First-principles data

* Pb₂CuAgBa (space group P4/nmm): HSE06 (remark: without LO-TO splitting) highest-frequency Γ mode without LO–TO splitting 143 cm⁻¹